DFT results

[SG4] Ga3Ir2Mg3Rh (P-62m): calculated bandgap = 0.0 eV
[GGA-PBEsol] HfIn2Y2 (Immm): E_form = -0.3 eV/atom
[HSE03] AlCa3O (Pm-3m), -1% uniaxial strain along [110]: mean density of states in a window of roughly ±0.2 eV centred on EF = 0.540 states/eV per atom
[r²SCAN] Na6OTe2 (Fm-3m): mean atomic volume = 25 Å3/atom